Calculated properties

Calculations on AlB2-type chromium diboride ((11-20) in-plane biaxial strain of +2.25%, no out-of-plane cell relaxation) with PBEsol+DMFT yield a largest persistent d-electron local moment in the paramagnet of 1.228 μ_B, a largest instantaneous d-shell magnetic moment of 2.238 μ_B and a quasiparticle mass enhancement factor m*/m_b of 3.029.
Calculations on CrTiAs2 in P-3m1 (at the lattice parameters of CrHfAs2) with PBEsol+DMFT yield a largest persistent d-electron local moment in the paramagnet of 3.415 μ_B and a largest instantaneous d-shell magnetic moment of 3.646 μ_B.
With PBEsol+DMFT, we obtain for Co2HfSi2 in I4/mmm ((100) plane strained biaxially by -0.75%) a largest persistent d-electron local moment in the paramagnet of 0.131 μ_B, a largest instantaneous d-shell magnetic moment of 1.344 μ_B and a quasiparticle mass enhancement factor m*/m_b of 1.242.
Calculations on Hf5Cr in Cmmm with PBEsol+DMFT yield a largest persistent d-electron local moment in the paramagnet of 0.868 μ_B, a largest instantaneous d-shell magnetic moment of 2.068 μ_B and a quasiparticle mass enhancement factor m*/m_b of 1.291.
With PBEsol+DMFT, we obtain for RuPt2CuAl2 in P-4m2 a largest persistent d-electron local moment in the paramagnet of 0.404 μ_B, a largest instantaneous d-shell magnetic moment of 1.641 μ_B and a quasiparticle mass enhancement factor m*/m_b of 1.254.
Calculations on CuAu-I-type MnPd (uniaxially strained by -0.75% along [110]) with PBEsol+DMFT yield a largest persistent d-electron local moment in the paramagnet of 3.978 μ_B and a largest instantaneous d-shell magnetic moment of 4.056 μ_B.
With PBEsol+DMFT, we obtain for BaRh2P2 in I4/mmm a largest persistent d-electron local moment in the paramagnet of 0.088 μ_B, a largest instantaneous d-shell magnetic moment of 1.206 μ_B and a quasiparticle mass enhancement factor m*/m_b of 1.070.
Calculations on D019 WCo3 in P6_3/mmc ((0001) plane strained biaxially by -1%) with PBEsol+DMFT yield a largest persistent d-electron local moment in the paramagnet of 0.226 μ_B, a largest instantaneous d-shell magnetic moment of 1.455 μ_B and a quasiparticle mass enhancement factor m*/m_b of 1.514.
With PBEsol+DMFT, we obtain for WMoSiGe3 in Cm (-1% uniaxial strain along [100]) a largest persistent d-electron local moment in the paramagnet of 0.000 μ_B, a largest instantaneous d-shell magnetic moment of 1.695 μ_B and a quasiparticle mass enhancement factor m*/m_b of 1.030.
With PBEsol+DMFT, we obtain for ordered Fe3Sn0.5Ge0.5 in P4/mmm (at the lattice parameters of Fe6AlGe) a largest persistent d-electron local moment in the paramagnet of 1.671 μ_B and a largest instantaneous d-shell magnetic moment of 2.255 μ_B.
With PBEsol+DMFT, we obtain for LiZrRhSn in F-43m (-1.5% biaxial strain in the (001) plane) a largest persistent d-electron local moment in the paramagnet of 0.000 μ_B and a largest instantaneous d-shell magnetic moment of 1.186 μ_B.
Calculations on ZrMn2O6 in P-31m (at the lattice parameters of TiMn2O6) with PBEsol+DMFT yield a largest persistent d-electron local moment in the paramagnet of 2.876 μ_B and a largest instantaneous d-shell magnetic moment of 3.080 μ_B.
Calculations on Y2IrNi3 in R-3m with PBEsol+DMFT yield a largest persistent d-electron local moment in the paramagnet of 0.096 μ_B, a largest instantaneous d-shell magnetic moment of 1.034 μ_B and a quasiparticle mass enhancement factor m*/m_b of 1.327.
Calculations on HfCoV2Ge2 in I4mm with PBEsol+DMFT yield a largest persistent d-electron local moment in the paramagnet of 0.529 μ_B, a largest instantaneous d-shell magnetic moment of 1.852 μ_B and a quasiparticle mass enhancement factor m*/m_b of 1.381.
With PBEsol+DMFT, we obtain for full-Heusler TaFe2Al (at 16 GPa) a largest persistent d-electron local moment in the paramagnet of 0.000 μ_B and a largest instantaneous d-shell magnetic moment of 1.583 μ_B.
With PBEsol+DMFT, we obtain for Ba2LaRuO6 in R-3 (+2% uniaxial deformation along [11-20], cell otherwise fixed) (remark: not the ground state) a largest persistent d-electron local moment in the paramagnet of 2.404 μ_B and a largest instantaneous d-shell magnetic moment of 2.711 μ_B.